Compound & Case & Method & Remark & Result \\
\hline
gaseous MoFCl3⁻ & anion of: trichlorofluoromolybdenum & ωB97M-V//ωB97X-D3(BJ) & - & spin multiplicity of the lowest electronic state 4 \\
gaseous BCl(PH3) & name: chloro(phosphine)boron & ωB97M-V//ωB97X-D3(BJ) & a ground state's spin is unsure; the neutral has a lower form & spin multiplicity of the lowest electronic state 1 \\
gaseous LaCp⁻ & anion of: (cyclopentadienyl)lanthanum & ωB97M-V//ωB97X-D3(BJ) & - & spin multiplicity of the lowest electronic state 2 \\
gaseous Mo(CO)(PH3)⁻ & rearranged, anion of: carbonyl(phosphine)molybdenum & ωB97M-V//ωB97X-D3(BJ) & - & spin multiplicity of the lowest electronic state 2 \\
gaseous MoBr2⁺ & cation of: molybdenum dibromide & ωB97M-V//ωB97X-D3(BJ) & - & spin multiplicity of the lowest electronic state 4 \\
gaseous Mn(iPr-fmd)2 & iPr-fmd: N,N'-diisopropylformamidinato & ωB97M-V//PBE0-D3(BJ) & - & ground-state spin multiplicity, M = 2S + 1 6 \\
gaseous [MoI4]2 & - & ωB97M-V//PBE0-D3(BJ) & a ground state's spin is unsure & ground-state spin multiplicity, M = 2S + 1 5 \\
gaseous Zr(MeCp)Me(OMe)⁻ & anion of: methoxo(methyl)(methylcyclopentadienyl)zirconium & ωB97M-V//ωB97X-D3(BJ) & - & spin multiplicity of the lowest electronic state 1 \\
gaseous NO & - & ωB97M-V//PBE0-D3(BJ) & - & spin multiplicity (2S + 1) of the lowest-energy spin state 2 \\
gaseous NiCl2 & - & ωB97M-V//PBE0-D3(BJ) & - & ground-state spin multiplicity, M = 2S + 1 3 \\
gaseous MoFCl4 & - & ωB97M-V//PBE0-D3(BJ) & - & ground-state spin multiplicity, M = 2S + 1 2 \\
gaseous Ru(CO)3(NCMe)⁺ & cation of: (acetonitrile)tricarbonylruthenium & ωB97M-V//ωB97X-D3(BJ) & - & spin multiplicity of the lowest electronic state 2 \\
gaseous Ni(MeCp)2⁻ & anion of: bis(methylcyclopentadienyl)nickel & ωB97M-V//ωB97X-D3(BJ) & - & spin multiplicity of the lowest electronic state 2 \\
gaseous ZrCpBr2⁻ & anion of: dibromo(cyclopentadienyl)zirconium & ωB97M-V//ωB97X-D3(BJ) & a ground state's spin is unsure & spin multiplicity of the lowest electronic state 3 \\
gaseous OsOCl⁺ & cation of: chlorooxoosmium & ωB97M-V//ωB97X-D3(BJ) & a ground state's spin is unsure & spin multiplicity of the lowest electronic state 3 \\
gaseous Ni(NH2)2⁺ & cation of: diamidonickel & ωB97M-V//ωB97X-D3(BJ) & a ground state's spin is unsure; spin-contaminated & spin multiplicity of the lowest electronic state 2 \\